Computed values

Compound & Space group & System & Functional & Remark & Result \\
\hline
Sn₃PbF₈ & Pm3̄m, No. 221 & - & PET-MAD-S 1.6 (machine-learned potential) & - & volume per atom 16.6 A^3/atom \\
TaAs2 & C2/m & (001) surface, 13.5 Å film & MACE-MPA-0+D3(BJ) (machine-learned potential) & - & surface energy γ 2.34 J/m² \\
BiPO₄ (001) & Cmcm, No. 63 & 3.6 Å thick film & GGA-PBEsol & - & surface energy γ 0.40 J/m² \\
HfRe2S3Se3 & - & sheet & SCAN & doubtful: it includes the strain energy of another functional's geometry & ΔEf -0.80 eV atom⁻¹ \\
NiFe & - & thin film exposing the (001) face, t_film ≈ 9 Å, surface ∥ parent {10-10}_hex, Mn replacing the outermost Fe & GGA-PBEsol & - & net magnetization 1.84 Bohr magnetons per atom \\
BiSbTe3 & - & S substituting for Te (next to 1 Bi and 2 Sb) in a sheet, 1 in 12 & rSCAN & doubtful & ionisation energy 5.61 eV \\
Ti₂N₂ClBr & Pmm2, No. 25 & - & r²SCAN+rVV10 & - & volume per atom 17.4 A^3/atom \\
LuFe₂ & Fd3̄m, No. 227 & Ta-for-Lu substitution, x_Ta = 25% & GGA-PBEsol & - & D(E) averaged from about 0.4 eV below to about 0.4 eV above EF 0.870 states/eV per atom; degree of spin polarisation around EF -1.52 %; total spin moment ms of the cell 11.89 Bohr magnetons; largest single-site spin moment (m_max) 1.723 Bohr magnetons \\